DFT results

scalar-relativistic r2SCAN run on an isolated pair of neutral K and Lu atoms, lowest electronic state found finished: splitting between the two lowest-energy electron configurations found (R = 1.3 Å) = 0.29 eV, splitting between the two lowest-energy electron configurations found (R = 1.4 Å) = 0.01 eV, splitting between the two lowest-energy electron configurations found (R = 1.5 Å) = 0.02 eV, splitting between the two lowest-energy electron configurations found (R = 1.6 Å) = 0.03 eV, splitting between the two lowest-energy electron configurations found (R = 1.8 Å) = 0.09 eV, splitting between the two lowest-energy electron configurations found (R = 2 Å) = 0.33 eV